Simulation summary

cubic hafnium vanadate [Pa-3, No. 205] (ion: Cu, by: interstitial, directions: 1) was studied in r2SCAN+U (on a learned potential's structures, which DFT didn't relax again where its forces were small, with any size correction from that potential's own relaxations) (remark: here with no correction for the supercell's size), where its interstitial Cu migration barrier along the lowest-energy path equals 0.337 eV.
KNd2NbO6 [P2_1/c, No. 14] was studied in r2SCAN+rVV10, where its heat of formation equals -3.20 eV/atom.
BeCdGe2As4 [I-4, No. 82] was studied in hybrid DFT (HSE06), where its calculated electronic band gap equals 1.02 eV.
a WRh(001) slab [Pmma, No. 51] was studied in DFT (r2SCAN), where its DFT-r2SCAN adsorption energy of atomic oxygen equals -1.25 eV, its DFT-r2SCAN adsorption energy of atomic carbon equals 1.50 eV and its carbon adsorption energy minus oxygen adsorption energy with the r2SCAN meta-GGA functional equals 2.751 eV.
Ba4Nb25O40 [P2/m, No. 10] was studied in DFT (r2SCAN), where its B_0 equals 186 GPa.
AgAl15Bi8As8 [C2] was studied in r2SCAN+rVV10, where its heat of formation equals -0.20 eV/atom.
Within DFT (r2SCAN), CaHf3N4 [Pm-3m, No. 221] is found to have a heat of formation of -1.78 eV/atom.
BaCu4S4 [I4/m] was studied in r2SCANh, where its cell volume per atom equals 18.8 Å^3/atom.
Within RPBE, a NbNiAs(210) slab [Pnma, No. 62] is found to have a RPBE-calculated hydrogen adsorption energy ΔE_H* of -0.59 eV, a RPBE E_ad(OH) of -0.862 eV and a RPBE adsorption energy of H relative to that of OH of 0.27 eV.
a BaCaTi2O6(010) slab [Amm2, No. 38] was studied in the study of adsorption in HSE06 (starting from r2SCAN's structures), where its hybrid-DFT (HSE06) adsorption energy for *H equals 0.55 eV.
The Na_{i} defect in Ag2InGaTe2Se2 [C2, No. 5] was studied in a hydrogen-like model (on r2SCAN+rVV10's band mass) (remark: a hydrogen-like estimate), where its donor transition level below the conduction band minimum equals 0.01 eV and its deepest defect energy level (above the VBM or below the CBM, whichever is closer) equals 0.01 eV.
Within r2SCAN+U, AlMoO4 [Cmmm] is found to have a B_0 of 246 GPa.
L12 ZrPt3 [Pm-3m, No. 221] (temperature: 1600) was studied in PET-MAD, by classical dynamics at 300 K, where its linear CTE at 300 K (MD, universal potential) equals 12.5 ×10⁻⁶ K⁻¹.
LuSc(BO3)2 [R-3, No. 148] was studied in DFT (r2SCAN), where its net magnetic moment μ equals 0.00 μB/atom.
barium triselenide [P-42_1m, No. 113] was studied in r2SCAN+rVV10, where its B_0 equals 37 GPa.
Within DFT (r2SCAN), La16SnSi11 [P-4, No. 81] is found to have a density of 5.32 g/cm³, an energy above the convex hull of competing phases of 6 meV atom⁻¹, an atomisation energy per atom of 4.97 eV/atom and a total density of states (TDOS) at E_F of 0.03 per eV per atom.
Within r2SCAN+rVV10, the (11-20) surface of ScGaO3 [P63cm] is found to have a semilocal EA of 2.89 eV and a semilocal IP of 6.81 eV.
ZnBeO2 [Pna2_1, No. 33] was studied in DD-r2SCANH with spin-orbit coupling, where its calculated electronic band gap equals 6.23 eV.
CaY [R-3m, No. 166] was studied in DFT (r2SCAN) (remark: the magnetic order is undecided), where its net magnetic moment μ equals 0.32 μB/atom.
a UCoGe(100) slab [Pnma, No. 62] was studied in DFT (r2SCAN), where its electron work function equals 4.07 eV.
KBiO2 [C2/c, No. 15] (gap: HSE06, wavelength: 589, thickness: 500) was studied in r2SCAN with independent particles and HSE06's gap, where absorption reaches 1 per μm (remark: 0.78 eV above the gap), where its threshold energy hν for an absorption coefficient of 1 per micron equals 3.64 eV.
Within RPBE, a Pd3Ge(100) slab [I4/mcm, No. 140] is found to have an electron work function of 4.22 eV.
In17GaMo3O36 [P1, No. 1] was studied in hybrid DFT (HSE06), where its calculated electronic band gap equals 3.68 eV.
a dolomite-type SrSn(BO3)2(10-14) slab was studied in the study of adsorption in HSE06 (starting from r2SCAN's structures), where its E_ads of CO (HSE06) equals -0.21 eV.